First-principles data

DFT-PBEsol predicts that TaIr2 in P-1 has a density of states within about 0.4 eV of the Fermi level of 0.621 states/eV per atom.